First-principles data

Q: What does r2SCAN+rVV10 give for an Al atom (in AlCl; bonded to Cl, and to 3 N of the surface) of reacted AlCl3 (split into AlCl (on N) and 2 × Cl (on Si)) on bare (101̄0) β-Si₃N₄ (coverage 0.76 per nm²) (remark: other products may be lower)?
A: The bonded Al–Cl distance is 2.07 Å, the shortest Al–N bond length to the surface is 1.82 Å, the length of the longest bond from aluminum to surface nitrogen is 2.20 Å and the height relative to the topmost heavy atom of the surface before adsorption is 1.1 Å.